DFT results

| Formula | Symmetry | Method | Result |
|---|---|---|---|
| cubic Cs2NaLaBr6 | - | r2SCAN+rVV10 | EFG Vzz (Cs) 0.00 ×10²¹ V/m²; EFG Vzz (Na) 0.00 ×10²¹ V/m²; EFG Vzz (La) 0.00 ×10²¹ V/m²; EFG Vzz (Br) 3.81 ×10²¹ V/m²; ηQ(Br) 0.00; magnitude of the Br quadrupole coupling constant 28.4 MHz |
| Cu3Ni4ZrO12 | Im-3, no. 204 | r2SCAN+U | EFG Vzz (Cu) -10.1 ×10²¹ V/m²; ηQ(Cu) 0.54; magnitude of the Cu quadrupole coupling constant 53.6 MHz; highest-frequency Cu NQR line 28.0 MHz; EFG Vzz (Ni) -1.09 ×10²¹ V/m²; ηQ(Ni) 0.00 |